Calculated properties

the gas-phase reaction Rh(EtCp)(chd) + H2 → RhH(chd) + EtCpH (chd: 1,3-cyclohexadiene) was studied in transition-state theory on ωB97M(2)//PBE0-D3(BJ) (remark: not checked against measurements; the saddle lies below the separated products; oxidative addition wasn't searched), where its base-10 logarithm of the per-molecule reaction rate in s⁻¹ at 200 °C and p(co-reactant) = 100 Pa equals -19.3, its base-10 logarithm of the per-molecule reaction rate in s⁻¹ at 300 °C and p(co-reactant) = 100 Pa equals -14.3 and its base-10 logarithm of the per-molecule reaction rate in s⁻¹ at 400 °C and p(co-reactant) = 100 Pa equals -11.5.
Within transition-state theory on CCSD(T)//PBE0-D3(BJ), the gas-phase reaction TaMe5 + NH3 → TaMe4(NH2) + CH4 (remark: not checked against measurements; the barrier from the reactants' complex may be much higher) is found to have a base-10 logarithm of the per-molecule reaction rate in s⁻¹ at 200 °C and p(co-reactant) = 100 Pa of -2.0, a base-10 logarithm of the per-molecule reaction rate in s⁻¹ at 300 °C and p(co-reactant) = 100 Pa of -1.2 and a base-10 logarithm of the per-molecule reaction rate in s⁻¹ at 400 °C and p(co-reactant) = 100 Pa of -0.7.
the gas-phase reaction Ge(NMe2)4 + HF → GeF(NMe2)3 + HNMe2 was studied in transition-state theory on CCSD(T)//PBE0-D3(BJ) (remark: not checked against measurements; the reactants first form a complex; the barrier from the reactants' complex may be much higher), where its base-10 logarithm of the per-molecule reaction rate in s⁻¹ at 200 °C and p(co-reactant) = 100 Pa equals 1.8, its base-10 logarithm of the per-molecule reaction rate in s⁻¹ at 300 °C and p(co-reactant) = 100 Pa equals 2.0 and its base-10 logarithm of the per-molecule reaction rate in s⁻¹ at 400 °C and p(co-reactant) = 100 Pa equals 2.1.
Within transition-state theory on PBE0-D3(BJ), the gas-phase reaction Mo(NEtMe)6 + NH3 → Mo(NH2)(NEtMe)5 + HNEtMe (remark: not checked against measurements; the barrier from the reactants' complex may be much higher) is found to have a base-10 logarithm of the per-molecule reaction rate in s⁻¹ at 200 °C and p(co-reactant) = 100 Pa of -28.1, a base-10 logarithm of the per-molecule reaction rate in s⁻¹ at 300 °C and p(co-reactant) = 100 Pa of -23.1 and a base-10 logarithm of the per-molecule reaction rate in s⁻¹ at 400 °C and p(co-reactant) = 100 Pa of -19.5.
the gas-phase reaction B(OMe)3 + H2O → B(OH)(OMe)2 + MeOH was studied in transition-state theory on CCSD(T)//PBE0-D3(BJ) (remark: not checked against measurements; the barrier from the reactants' complex may be much higher), where its base-10 logarithm of the per-molecule reaction rate in s⁻¹ at 200 °C and p(co-reactant) = 100 Pa equals -8.3, its base-10 logarithm of the per-molecule reaction rate in s⁻¹ at 300 °C and p(co-reactant) = 100 Pa equals -6.4 and its base-10 logarithm of the per-molecule reaction rate in s⁻¹ at 400 °C and p(co-reactant) = 100 Pa equals -5.0.
the gas-phase reaction ZnH2 + H2S → ZnH(SH) + H2 was studied in transition-state theory on r2SCAN-D4//PBE0-D3(BJ) (remark: not checked against measurements; the barrier from the reactants' complex may be much higher), where its base-10 logarithm of the per-molecule reaction rate in s⁻¹ at 200 °C and p(co-reactant) = 100 Pa equals -0.1, its base-10 logarithm of the per-molecule reaction rate in s⁻¹ at 300 °C and p(co-reactant) = 100 Pa equals 0.7 and its base-10 logarithm of the per-molecule reaction rate in s⁻¹ at 400 °C and p(co-reactant) = 100 Pa equals 1.3.
Within transition-state theory on r2SCAN-D4//PBE0-D3(BJ), the gas-phase reaction Rh(iPr-amd)3 + NH3 → Rh(NH2)(iPr-amd)2 + HiPr-amd (iPr-amd: N,N'-diisopropylacetamidinato) (remark: not checked against measurements; the saddle lies below the separated products; the barrier from the reactants' complex may be much higher) is found to have a base-10 logarithm of the per-molecule reaction rate in s⁻¹ at 200 °C and p(co-reactant) = 100 Pa of -1.7, a base-10 logarithm of the per-molecule reaction rate in s⁻¹ at 300 °C and p(co-reactant) = 100 Pa of 0.6 and a base-10 logarithm of the per-molecule reaction rate in s⁻¹ at 400 °C and p(co-reactant) = 100 Pa of 1.5.
the gas-phase reaction V(NMe2)4 + NH3 → V(NH2)(NMe2)3 + HNMe2 was studied in transition-state theory on ωB97M(2)//PBE0-D3(BJ) (remark: not checked against measurements; the barrier from the reactants' complex may be much higher), where its base-10 logarithm of the per-molecule reaction rate in s⁻¹ at 200 °C and p(co-reactant) = 100 Pa equals -5.6, its base-10 logarithm of the per-molecule reaction rate in s⁻¹ at 300 °C and p(co-reactant) = 100 Pa equals -4.2 and its base-10 logarithm of the per-molecule reaction rate in s⁻¹ at 400 °C and p(co-reactant) = 100 Pa equals -3.2.